When a 2D sheet of In4N3Cl3 is calculated with DFT-LDA, the avg. NN distance rNN is 2.205 Å, the vertical height h between the lowest and highest atoms is 5.978 Å, the length of lattice vector a is 3.424 Å, the b is 17.40 Å and the first-shell ⟨d⟩ at the In site is 2.206 Å.